- vacancy-ordered double perovskite dipotassium hexabromoosmate: r2SCAN+rVV10 near-Fermi-level density of states (DOS, window half-width ≈ 0.4 eV) 0.366 states/eV per atom, spin polarization near the Fermi level -98.02 %, maximum local spin moment 1.503 Bohr magnetons
- GeSi5C5Sn in P3m1: PBEsol near-Fermi-level density of states (DOS, window half-width ≈ 0.4 eV) 0.141 states/eV per atom
- CuPt-ordered In0.5Ga0.5Sb in R3m, S_Sb (next to 3 Ga and 1 In), sublattice concentration 1/14: PBE (remark: doubtful) near-Fermi-level density of states (DOS, window half-width ≈ 0.4 eV) 0.121 states/eV per atom
- MgCuAl2 in Cmcm, neutral Al vacancy, 32-atom cell: PBEsol near-Fermi-level density of states (DOS, window half-width ≈ 0.4 eV) 0.309 states/eV per atom
- Hg3Li in P63/mmc, neutral Hg vacancy, 24-atom cell: r2SCAN+SOC near-Fermi-level density of states (DOS, window half-width ≈ 0.4 eV) 0.310 states/eV per atom
- rock salt zirconium(III) nitride in Fm-3m, neutral V_N, cell size N_atoms = 32: optB86b-vdW near-Fermi-level density of states (DOS, window half-width ≈ 0.4 eV) 0.364 states/eV per atom
- Nb2WVO8 in P2/m, F substituting for O (next to 1 Nb and 2 V), 12.5% F: LDA (remark: doubtful: the cell's symmetry or starting geometry may have kept it from a lower structure) near-Fermi-level density of states (DOS, window half-width ≈ 0.4 eV) 0.498 states/eV per atom, spin polarization near the Fermi level 6.93 %, total spin magnetic moment of the cell 0.762 Bohr magnetons, maximum local spin moment 0.587 Bohr magnetons
- CuAl7 in P2/m: PBE+D3(BJ) near-Fermi-level density of states (DOS, window half-width ≈ 0.4 eV) 0.387 states/eV per atom
- ordered Si2.5Ge0.5C2 in Cm: PBEsol near-Fermi-level density of states (DOS, window half-width ≈ 0.4 eV) 0.096 states/eV per atom
- Hf2AuAl3 in R-3m: LDA near-Fermi-level density of states (DOS, window half-width ≈ 0.4 eV) 0.630 states/eV per atom
- Ni2Pd2GeSi3 in Pm: r²SCAN near-Fermi-level density of states (DOS, window half-width ≈ 0.4 eV) 0.273 states/eV per atom
- Ba2TaSnO6 in P4/mmm, neutral Ta-on-Sn antisite, 40-atom cell: PBEsol near-Fermi-level density of states (DOS, window half-width ≈ 0.4 eV) 0.172 states/eV per atom